According to DFT (PBEsol), BaSrF4 (space group #129) has a modulus of rigidity (Hill average) of 29.31 GPa, a Young's modulus E in the Hill approximation of 76.80 GPa, a stiffness matrix element C11 of 103.4 GPa, a stiffness matrix element C12 of 49.12 GPa, a stiffness matrix element C13 of 47.11 GPa and a stiffness matrix element C33 of 113.6 GPa.

According to DFT (PBE), zinc oxide (ZnO) (space group #216) (+1.6% strain applied along the [111] axis) has a calculated bandgap of 0.6 eV. When unstrained ZnO (zinc blende, F-43m) is measured, the band gap is 3.27 eV.